Simulation summary

ScAu4Zn3 in P4/mmm was studied in DFT (r2SCAN), where its resistivity–mean free path product along the worst axis equals 11.0 ×10⁻¹⁶ Ω m².
tetragonal La2ScRh4P3 in P-4m2, no. 115 was studied in DFT (r2SCAN), where its resistivity–mean free path product along the worst axis equals 47.4 ×10⁻¹⁶ Ω m².
Within DFT (r2SCAN), orthorhombic Ca3Ge5 in Cmcm, no. 63 is found to have a resistivity–mean free path product along the worst axis of 37.0 ×10⁻¹⁶ Ω m².
trigonal Nb10Si6B in P-31m, no. 162 was studied in DFT (r2SCAN), where its resistivity–mean free path product along the worst axis equals 22.0 ×10⁻¹⁶ Ω m².
Within DFT (r2SCAN), orthorhombic Hf2ZrCoCu2Al3 in Amm2, no. 38 is found to have a resistivity–mean free path product along the worst axis of 22.4 ×10⁻¹⁶ Ω m².
triclinic IrPdPt3 in P-1, no. 2 was studied in DFT (r2SCAN), where its resistivity–mean free path product along the worst axis equals 8.94 ×10⁻¹⁶ Ω m².
PdPt3Ge4 in Pm was studied in DFT (r2SCAN), where its resistivity–mean free path product along the worst axis equals 22.6 ×10⁻¹⁶ Ω m².
tetragonal CuZn6Ga in P4/mmm, no. 123 was studied in DFT (r2SCAN), where its resistivity–mean free path product along the worst axis equals 8.23 ×10⁻¹⁶ Ω m².
Within DFT (r2SCAN), monoclinic Ca6Ag3Si5 in Cm, no. 8 is found to have a resistivity–mean free path product along the worst axis of 202 ×10⁻¹⁶ Ω m².
Within DFT (r2SCAN), tetragonal LuNi2Ge2 in I4/mmm, no. 139 is found to have a resistivity–mean free path product along the worst axis of 12.2 ×10⁻¹⁶ Ω m².
Y3Rh8Pt in R-3m was studied in DFT (r2SCAN), where its resistivity–mean free path product along the worst axis equals 18.3 ×10⁻¹⁶ Ω m².
Within DFT (r2SCAN), tetragonal Pd5Zn4In in P4/mmm, no. 123 is found to have a resistivity–mean free path product along the worst axis of 14.6 ×10⁻¹⁶ Ω m².
trigonal AsTe in P-3m1, no. 164 was studied in r²SCAN+rVV10, where its resistivity–mean free path product along the worst axis equals 568 ×10⁻¹⁶ Ω m².
Within DFT (r2SCAN), tetragonal Sc3Cu2Au in P4/mmm, no. 123 is found to have a resistivity–mean free path product along the worst axis of 15.8 ×10⁻¹⁶ Ω m².
Within DFT (r2SCAN), tetragonal Ti2NbNi2 in P4/mbm, no. 127 is found to have a resistivity–mean free path product along the worst axis of 24.0 ×10⁻¹⁶ Ω m² and a current spin polarisation P of 6 %.
hexagonal PrPdSn in P-62m, no. 189 was studied in DFT (r2SCAN), where its resistivity–mean free path product along the worst axis equals 48.3 ×10⁻¹⁶ Ω m².
Within DFT (r2SCAN), tetragonal Sc4FeCu in P4/mmm, no. 123 is found to have a resistivity–mean free path product along the worst axis of 51.3 ×10⁻¹⁶ Ω m².
tetragonal ScHf2Co3 in P4/mmm, no. 123 was studied in DFT (r2SCAN), where its resistivity–mean free path product along the worst axis equals 19.4 ×10⁻¹⁶ Ω m² and its current spin polarisation P equals 72 %.
orthorhombic CaLa2Bi3 in Immm, no. 71 was studied in r²SCAN+rVV10, where its resistivity–mean free path product along the worst axis equals 35.1 ×10⁻¹⁶ Ω m².
Within r²SCAN+U, SrV2SbO8 in C2/m is found to have a resistivity–mean free path product along the worst axis of 481 ×10⁻¹⁶ Ω m².
hexagonal Zr3Pd2PtGa3 in P-6, no. 174 was studied in DFT (r2SCAN), where its resistivity–mean free path product along the worst axis equals 74.3 ×10⁻¹⁶ Ω m².
Rh3ZnAl2 in P4/mmm was studied in DFT (r2SCAN), where its resistivity–mean free path product along the worst axis equals 22.9 ×10⁻¹⁶ Ω m².
hexagonal DyZnTl in P63/mmc, no. 194 was studied in DFT (r2SCAN), where its resistivity–mean free path product along the worst axis equals 36.2 ×10⁻¹⁶ Ω m².
hexagonal Ba2Sr3InGa5 in P-6m2, no. 187 was studied in DFT (r2SCAN), where its resistivity–mean free path product along the worst axis equals 30.5 ×10⁻¹⁶ Ω m².